First-principles data

Calculations on HgZnCdMgTe₄ [Pmm2, orthorhombic] with r2SCAN yield an electron effective mass of 0.10 m_e. Calculations on Y5N3O3 [Pmm2] with r2SCAN yield an electron effective mass of 0.49 m_e. Calculations on Cu₂SrO₂ [I4₁/amd, tetragonal] (+2% biaxial (100) strain at constant perpendicular cell length) with PBEsol yield an electron effective mass of 1.31 m_e. With HSE06, we obtain for Cu2ZnSnS4 [I-4] an electron effective mass of 0.18 m_e. With HSE06, we obtain for InCs₂H₅ [P4/mmm, tetragonal] an electron effective mass of 0.42 m_e. Calculations on Cs2HfF4Cl2 [C2/m] with PBEsol (remark: doubtful) yield an electron effective mass of 3.61 m_e. Experiment gives Si (phase not stated) an electron mass of 0.19 m_e (smallest effective mass). Calculations on open-framework Si (Si24) [Cmcm] with PBEsol yield an electron effective mass of 0.27 m_e. With LDA, we obtain for Sn₂MgO₃ [C2/m, monoclinic] (-3% biaxial (001) strain at constant perpendicular cell length) an electron effective mass of 0.59 m_e. With r2SCAN, we obtain for WBa₃O₆ [Fm3̄m, cubic] an electron effective mass of 0.69 m_e. Calculations on HgCd₃S₄ [Amm2, orthorhombic] with AM05 yield an electron effective mass of 0.10 m_e. With HSE12, we obtain for ZnLiNaS₂ [P3m1, trigonal] ((0001) biaxial strain, ε = -0.75%) an electron effective mass of 0.23 m_e. Calculations on rhombohedral NbLiO₃ [R3c, rhombohedral] with LDA (remark: doubtful) yield an electron effective mass of 1.30 m_e. Calculations on AlSr₂BaO₄F [I4/mcm, tetragonal] ((110) biaxial strain, ε = -1.6%) with r2SCAN+D3(BJ)-ATM yield an electron effective mass of 1.11 m_e. Calculations on WTe2 [P-6m2] with TASK yield an electron effective mass of 0.47 m_e. With r2SCAN, we obtain for HgNaF₃ [R3c, rhombohedral] an electron effective mass of 0.49 m_e. Calculations on monoclinic CaGe₂O₅ with GLLB-SC yield an electron effective mass of 0.39 m_e. With HSE06+D3(BJ), we obtain for N [P-1] (+0.75% uniaxial strain along [010]) an electron effective mass of 1.21 m_e. Calculations on AlGaPAs [P3m1, trigonal] (+3% biaxial (0001) strain at constant perpendicular cell length) with PBEsol yield an electron effective mass of 0.08 m_e. With HSE06, we obtain for C5Cl3MnO5Sn [P21/c] (+1% biaxial strain in the (001) plane) an electron effective mass of 1.75 m_e. With HSE06, we obtain for PbCd₃SeTe₃ [P3m1, trigonal] an electron effective mass of 0.29 m_e. Calculations on C₅H₉NO₆S [P1̄, triclinic] (+1.5% strain applied along the [001] axis) with r2SCAN+D3(BJ) (remark: doubtful) yield an electron effective mass of 4.52 m_e. Calculations on n-butane (C₄H₁₀) (under 2 GPa pressure) with r2SCAN+D3(BJ) yield an electron effective mass of 1.76 m_e. Calculations on SiGeC2 [P3m1] (at 8 GPa) with PBEsol (remark: doubtful: the result may have an error that comes from the set-up or the analysis) yield an electron effective mass of 0.42 m_e. With PBEsol, we obtain for B₂S₃ [P3₁21, trigonal] an electron effective mass of 1.45 m_e.